[r²SCAN+U] CrMnO6Sn (space group P42nm): ΔE to next VB (same spin) = 0.00 eV
[r²SCAN+U] Na2NiPtO4 (space group P2/m): ΔE to next VB (same spin) = 0.40 eV
[r²SCAN+U] orthoferrite SmFeO3 (space group Pnma): ΔE to next VB (same spin) = 0.00 eV
[r²SCAN+rVV10] C12H13CuNO3 (space group P-1): ΔE to next VB (same spin) = 0.01 eV
[r²SCAN+U] MnO2Zn (space group Pna21): ΔE to next VB (same spin) = 0.00 eV
[r²SCAN+rVV10] Ag2NpI6 (space group R3): ΔE to next VB (same spin) = 0.01 eV
[r²SCAN+rVV10] PuS2Tl (space group R-3m): ΔE to next VB (same spin) = 0.50 eV
[r²SCAN+U] calcium ferrite (space group Pmmn): ΔE to next VB (same spin) = 0.15 eV
[r²SCAN+U] RbFeMo2O8 (space group P-3m1): ΔE to next VB (same spin) = 0.01 eV
[r²SCAN+rVV10] Br6CeNp (space group C2/m): ΔE to next VB (same spin) = 0.21 eV
[r²SCAN+rVV10] NaS4Tl2U (space group P2/m): ΔE to next VB (same spin) = 0.13 eV
[r²SCAN+U+rVV10] Cl4FeRa (space group I4122): ΔE to next VB (same spin) = 1.18 eV